Calculated properties

NaAl2Si2 (space group P-3m1) by PBEsol with the coupling to phonons → electronic specific heat coefficient γ 6.39 mJ/(mol K²)
Ba4Ga2Pt (space group P-3m1) by PBEsol with the coupling to phonons → electronic specific heat coefficient γ 8.57 mJ/(mol K²)
Ac3LaNi2Pd2 (space group Pmm2) by PBEsol with the coupling to phonons → electronic specific heat coefficient γ 20.54 mJ/(mol K²)
Ge2LuRu2 (space group I4/mmm) by PBEsol with the coupling to phonons → electronic specific heat coefficient γ 8.75 mJ/(mol K²)
AgHf2Nb5 (space group P4/mmm) by PBEsol with the coupling to phonons → electronic specific heat coefficient γ 36.19 mJ/(mol K²)
TiP-type HfP (space group P63/mmc) by PBEsol with the coupling to phonons → electronic specific heat coefficient γ 1.51 mJ/(mol K²)
GePbPt5 (space group P4/mmm) by PBEsol with the coupling to phonons → electronic specific heat coefficient γ 2.22 mJ/(mol K²)
Hg4Ir (space group Im-3m) by PBEsol with the coupling to phonons → electronic specific heat coefficient γ 7.90 mJ/(mol K²)